Calculated properties

According to PBE+U, CaZnMn2O4 in Cmmm has a stabilization energy of the best altermagnetic state over the best non-altermagnetic state of 3.0 meV per magnetic atom, an average altermagnetic spin splitting of 0.047 eV and a maximum altermagnetic spin splitting of 0.24 eV.

At the r2SCAN+U level, Na2FeCl4 in I41/amd shows a stabilization energy of the best altermagnetic state over the best non-altermagnetic state of 0.4 meV per magnetic atom, an average altermagnetic spin splitting of 0.026 eV and a maximum altermagnetic spin splitting of 0.17 eV.

According to r²SCAN, α-Fe2O3 has a stabilization energy of the best altermagnetic state over the best non-altermagnetic state of 114.6 meV per magnetic atom.

At the r²SCAN level, KOsSbO6 in Imma shows a stabilization energy of the best altermagnetic state over the best non-altermagnetic state of 3.4 meV per magnetic atom, an average altermagnetic spin splitting of 0.035 eV, a maximum altermagnetic spin splitting of 0.23 eV and a degree of spin polarisation of a current flowing in the best direction of 65 %.

According to PBE+U, CrVCl4 in No. 15 has a stabilization energy of the best altermagnetic state over the best non-altermagnetic state of 7.4 meV per magnetic atom, an average altermagnetic spin splitting of 0.029 eV and a maximum altermagnetic spin splitting of 0.13 eV.

At the r²SCAN level, FeO(OH) in No. 33 shows a stabilization energy of the best altermagnetic state over the best non-altermagnetic state of 38.5 meV per magnetic atom.

At the PBE+U level, CoCrO(PO4) in No. 15 shows a stabilization energy of the best altermagnetic state over the best non-altermagnetic state of 4.4 meV per magnetic atom, an average altermagnetic spin splitting of 0.101 eV and a maximum altermagnetic spin splitting of 0.50 eV.

According to r2SCAN+rVV10, ReTcCl8 in P2 has a stabilization energy of the best altermagnetic state over the best non-altermagnetic state of 1.9 meV per magnetic atom, an average altermagnetic spin splitting of 0.011 eV and a maximum altermagnetic spin splitting of 0.08 eV.

According to r²SCAN, FeF3 in No. 182 has a stabilization energy of the best altermagnetic state over the best non-altermagnetic state of 50.6 meV per magnetic atom, an average altermagnetic spin splitting of 0.075 eV and a maximum altermagnetic spin splitting of 0.34 eV.

According to r²SCAN, NH4FeS2 in No. 122 has a stabilization energy of the best altermagnetic state over the best non-altermagnetic state of 91.9 meV per magnetic atom and a maximum altermagnetic spin splitting of 0.20 eV.

At the r2SCAN+U level, RaBaFe4O8 in No. 149 shows a stabilization energy of the best altermagnetic state over the best non-altermagnetic state of 52.0 meV per magnetic atom and a maximum altermagnetic spin splitting of 0.06 eV.

At the r2SCAN+U level, LiNbO3-type MnTiO3 shows a stabilization energy of the best altermagnetic state over the best non-altermagnetic state of 1.1 meV per magnetic atom.

According to r²SCAN, KOsO2(OH)2 in No. 20 has a stabilization energy of the best altermagnetic state over the best non-altermagnetic state of 0.1 meV per magnetic atom, an average altermagnetic spin splitting of 0.089 eV and a maximum altermagnetic spin splitting of 0.30 eV.

According to r²SCAN, MoTcFeB2 in No. 65 has a stabilization energy of the best altermagnetic state over the best non-altermagnetic state of 70.4 meV per magnetic atom, an average altermagnetic spin splitting of 0.088 eV, a maximum altermagnetic spin splitting of 0.67 eV and a degree of spin polarisation of a current flowing in the best direction of 7 %.

According to r²SCAN, TlFeS2 in No. 122 has a stabilization energy of the best altermagnetic state over the best non-altermagnetic state of 87.8 meV per magnetic atom.

According to r²SCAN, Mn7Rh3 in No. 109 has a stabilization energy of the best altermagnetic state over the best non-altermagnetic state of 8.6 meV per magnetic atom, an average altermagnetic spin splitting of 0.097 eV, a maximum altermagnetic spin splitting of 0.98 eV and a degree of spin polarisation of a current flowing in the best direction of 16 %.

According to PBE+U, NaFeO2 in I-42d has a stabilization energy of the best altermagnetic state over the best non-altermagnetic state of 75.8 meV per magnetic atom and a maximum altermagnetic spin splitting of 0.14 eV.

According to r²SCAN, ScMnAl in Imma has a stabilization energy of the best altermagnetic state over the best non-altermagnetic state of 3.3 meV per magnetic atom, an average altermagnetic spin splitting of 0.174 eV, a maximum altermagnetic spin splitting of 0.97 eV and a degree of spin polarisation of a current flowing in the best direction of 56 %.

At the GGA-PBEsol level, Fe3GaF12 in No. 167 shows a stabilization energy of the best altermagnetic state over the best non-altermagnetic state of 57.8 meV per magnetic atom, an average altermagnetic spin splitting of 0.001 eV and a maximum altermagnetic spin splitting of 0.01 eV.

At the r2SCAN+U level, Fe3VO6 in No. 7 shows a stabilization energy of the best altermagnetic state over the best non-altermagnetic state of 11.2 meV per magnetic atom, an average altermagnetic spin splitting of 0.034 eV and a maximum altermagnetic spin splitting of 0.12 eV.

According to r²SCAN, Mn6Fe3Ga in No. 109 has a stabilization energy of the best altermagnetic state over the best non-altermagnetic state of 100.4 meV per magnetic atom, an average altermagnetic spin splitting of 0.017 eV, a maximum altermagnetic spin splitting of 0.17 eV and a degree of spin polarisation of a current flowing in the best direction of 3 %.

At the r²SCAN level, MnSiN2 in P41212 shows a stabilization energy of the best altermagnetic state over the best non-altermagnetic state of 23.3 meV per magnetic atom.

According to r2SCAN+rVV10, RbLiMn2P2 in No. 129 has a stabilization energy of the best altermagnetic state over the best non-altermagnetic state of 0.6 meV per magnetic atom, an average altermagnetic spin splitting of 0.061 eV and a maximum altermagnetic spin splitting of 0.26 eV.

At the r²SCAN level, Ba3Fe8Ge3As5 in No. 38 shows a stabilization energy of the best altermagnetic state over the best non-altermagnetic state of 8.1 meV per magnetic atom, an average altermagnetic spin splitting of 0.031 eV, a maximum altermagnetic spin splitting of 0.33 eV and a degree of spin polarisation of a current flowing in the best direction of 10 %.

According to r2SCAN+rVV10, RbLiMn2As2 in P4/nmm has a stabilization energy of the best altermagnetic state over the best non-altermagnetic state of 0.4 meV per magnetic atom, an average altermagnetic spin splitting of 0.058 eV and a maximum altermagnetic spin splitting of 0.24 eV.